Simulation summary

Formula	Symmetry	Functional	Remark	Result
LiYOSe	R3m	SevenNet-0+D3(BJ) (machine-learned potential)	doubtful: it relaxed to a cell whose proportions differ from the given one's by over 8%	atomic volume 16 Å^3/atom
NbMn4In	F-43m	MACE-MPA-0 (machine-learned potential)	-	atomic volume 14 Å^3/atom
Ag2AuIn	P4/mmm	LAK	-	atomic volume 20 Å^3/atom
HfNbSe2Te2	P-3m1	r2SCAN+rVV10	-	enthalpy of formation -1.0 eV per atom